DFT results

When YZnPS in R$\bar{3}$m, rhombohedral is calculated with r²SCAN+D3(BJ), the formation energy is -1.40 eV per atom. We ran DFT-PBEsol on CaInAlF$_{6}$ in P312, trigonal and found that its formation energy is -3.19 eV per atom.